Calculated properties

Task: estimate the HSE06 result for carbon at the nitrogen position in N57.14Si42.86 glass (remark: this method failed its lab check in oxides; a learned potential made the glass).
Answer: standard deviation of the (+2/+1) charge transition level above the VBM across sites 0.55 eV